Computed values

Formula	Space group	Case	Theory	Remark	Result	experiment
GeSc4Te7	P-3m1, No. 164	-	r²SCAN+rVV10	-	hole effective mass (harmonic mean over directions) 0.445 mₑ; G_Hill 20.51 GPa; Young's modulus (Voigt–Reuss–Hill average) 50.71 GPa; C11 79.14 GPa; C12 19.49 GPa	-
Pb2Zn2S3Se	P3m1, No. 156	-	DFT-PBEsol	-	hole effective mass (harmonic mean over directions) 0.402 mₑ	-
magnesia	P4_2/mnm, No. 136	+1% uniaxial deformation along [001]	DFT-PBE	-	hole effective mass (harmonic mean over directions) 2.001 mₑ; energy relative to the unstrained structure 0.486 meV per atom; σ_uniaxial (tensile > 0) 1.240 GPa	-
PtPdSe3S	P21	-	DFT-PBEsol	doubtful: the gap is so narrow that the bands may be inverted	hole effective mass (harmonic mean over directions) 0.604 mₑ	-
In2GaAl3Sb3As3	Cm	-	DFT-r2SCAN	doubtful: the gap is so narrow that the bands may be inverted	hole effective mass (harmonic mean over directions) 0.112 mₑ	-
Mg2CaHgO4	R3m, No. 160	under 15 GPa pressure	PBE+D3(BJ)	doubtful	hole effective mass (harmonic mean over directions) 2.027 mₑ	-
wurtzite zinc(II) oxide	P6_3mc, No. 186	+2% [1-100] uniaxial strain, lateral dimensions fixed	DFT (LDA)	-	hole effective mass (harmonic mean over directions) 0.425 mₑ; energy relative to the unstrained structure 3.075 meV per atom; σ_uniaxial (tensile > 0) 4.354 GPa	unstrained ZnO (wurtzite, P63mc): hole mass 0.59 m_e
NbS2Cl2	C2/m	-	DFT-PBE	-	hole effective mass (harmonic mean over directions) 2.275 mₑ	-
Na3HF2	C2/m, No. 12	+0.8% uniaxial deformation along [100]	rev-vdW-DF2	doubtful	hole effective mass (harmonic mean over directions) 3.094 mₑ	-
K3PBr6	Fm-3m	-	DFT-PBE	doubtful	hole effective mass (harmonic mean over directions) 1.732 mₑ	-
Sc2AlN3	C2/m, No. 12	-	DFT-PBEsol	-	hole effective mass (harmonic mean over directions) 0.439 mₑ	-
Pb2ZrTiO6	Pmm2	-1.5% uniaxial strain along [100]	DFT-PBEsol	doubtful	hole effective mass (harmonic mean over directions) 0.513 mₑ	-
Cs2PdF6	Fm-3m, No. 225	+2% [111] uniaxial strain, lateral dimensions fixed	SCAN	doubtful	hole effective mass (harmonic mean over directions) 5.602 mₑ	-
TaSbO5	Pm, No. 6	-	DFT-PBE	-	hole effective mass (harmonic mean over directions) 2.037 mₑ	-
Pb3HfTi2O9	Cmmm, No. 65	-	SCAN	doubtful	hole effective mass (harmonic mean over directions) 0.490 mₑ	-
YAlGa2N4	I-4, No. 82	-1.6% uniaxial deformation along [001]	optB88-vdW	-	hole effective mass (harmonic mean over directions) 1.701 mₑ	-
CaTiO2S	P4/mmm, No. 123	-	DFT-PBE	doubtful	hole effective mass (harmonic mean over directions) 1.458 mₑ	-
ScPb2NbO6	P4/mmm, No. 123	-	DFT-PBEsol	doubtful	hole effective mass (harmonic mean over directions) 0.441 mₑ	-
Ga5AlN2P4	Cm, No. 8	-1% uniaxial deformation along [010]	DFT-PBEsol	doubtful: the gap is so narrow that the bands may be inverted	hole effective mass (harmonic mean over directions) 0.250 mₑ	-
Ta3VO10	Pm, No. 6	using the Ta3NbO10 cell parameters	DFT-PBE	doubtful	hole effective mass (harmonic mean over directions) 2.530 mₑ	-
GeSiO4	I4_1md, No. 109	-1% uniaxial deformation along [110]	revPBE+D3(BJ)	-	hole effective mass (harmonic mean over directions) 1.347 mₑ	-
Hf2SnSiO8	Immm	-	DFT-r2SCAN	-	hole effective mass (harmonic mean over directions) 1.979 mₑ; energy per atom referenced to the Cmm2 atomic arrangement -5.189 meV per atom	-
Mg5ZnO6	C2/m	-1.2% biaxial strain in the (001) plane	DFT-PBEsol	doubtful	hole effective mass (harmonic mean over directions) 1.579 mₑ	-
NaH2AlCO5	Imma, No. 74	+2% [001] uniaxial strain, lateral dimensions fixed	DFT-PBEsol	doubtful	hole effective mass (harmonic mean over directions) 5.259 mₑ	-